DFT results

Task: estimate the PET-OMat-S (machine-learned potential) result for Al1 Ga1 P2 [P3m1] (uniaxial [11-20] strain of -0.75%).
Answer: E(ε) − E(0) 0.463 meV atom⁻¹ and σ (uniaxial, tension positive) -0.957 GPa

Q: What does CHGNet 0.3.0+D3(BJ) (machine-learned potential) give for 4H-SiC (biaxial ε∥ = -1.5%, (0001) plane)?
A: The E(ε) − E(0) is 5.739 meV atom⁻¹ and the avg. in-plane stress (+ = tension) is -6.100 GPa.

Task: estimate the LDA result for 1T-HfSe2 (biaxial ε∥ = -1.5%, (0001) plane).
Answer: E(ε) − E(0) 5.328 meV atom⁻¹ and avg. in-plane stress (+ = tension) -2.050 GPa

Q: What does Stillinger-Weber (force field) give for Cd6 S1 Se5 [P3m1] (applied [0001]–[11-20] shear of +2.25%)?
A: The E(ε) − E(0) is 1.301 meV atom⁻¹ and the shear stress component is 0.680 GPa.

Q: What does PBEsol give for antifluorite Na2Se [Fm-3m] ((110)-plane biaxial strain: +2%, cell clamped out of plane)?
A: The E(ε) − E(0) is 2.467 meV atom⁻¹ and the avg. in-plane stress (+ = tension) is 1.140 GPa.

Q: What does EAM (force field) give for Co2 Cu1 Ni1 [Imm2] (applied [100]–[010] shear of +1.2%)?
A: The E(ε) − E(0) is 0.284 meV atom⁻¹ and the shear stress component is 0.673 GPa.

Task: estimate the rSCAN result for a sheet of PbGeCTe (-2% biaxial strain in its plane).
Answer: E(ε) − E(0) 16.33 meV atom⁻¹ and average in-plane stress (tensile positive) -5.605 N/m

Task: estimate the r2SCAN+rVV10 result for 2H-MoTe2 [P63/mmc] (uniaxial [11-20] strain of +1.5%).
Answer: E(ε) − E(0) 1.936 meV atom⁻¹ and σ (uniaxial, tension positive) 1.652 GPa

Task: estimate the SevenNet-0 (machine-learned potential) result for Cr1 Cu1 Te2 [P-4m2] ([100] axis strained by +2%, remaining dimensions unchanged).
Answer: E(ε) − E(0) 2.170 meV atom⁻¹ and σ (uniaxial, tension positive) 1.244 GPa

Task: estimate the PBE result for In1 N7 Sc6 [Immm] (uniaxial [010] strain of -3%).
Answer: E(ε) − E(0) 11.31 meV atom⁻¹ and σ (uniaxial, tension positive) -10.64 GPa

Q: What does SevenNet-0 (machine-learned potential) give for O3 Si1 Zn1 [R32] (uniaxial [0001] strain of +2.4%)?
A: The E(ε) − E(0) is 5.296 meV atom⁻¹ and the σ (uniaxial, tension positive) is 7.796 GPa.

Q: What does PW91 give for C2 Pb1 Si1 [P3m1] ((10-10)-plane biaxial strain: -1.5%, cell clamped out of plane)?
A: The E(ε) − E(0) is 7.120 meV atom⁻¹ and the avg. in-plane stress (+ = tension) is -5.412 GPa.